DFT results

Task: estimate the PBE0 result for Hf2TiGeO8 [I-4].
Answer: DFT-PBE0 energy gap Eg 5.76 eV